DFT results

* Sr2TiPt4Sn3 (P-4m2): DFT-r2SCAN calculated band-gap energy (incl. SOC) 0.00 eV
* BLaPdPt3 (P6/mmm, hexagonal): DFT-r2SCAN mean atomic volume 17 Å3/atom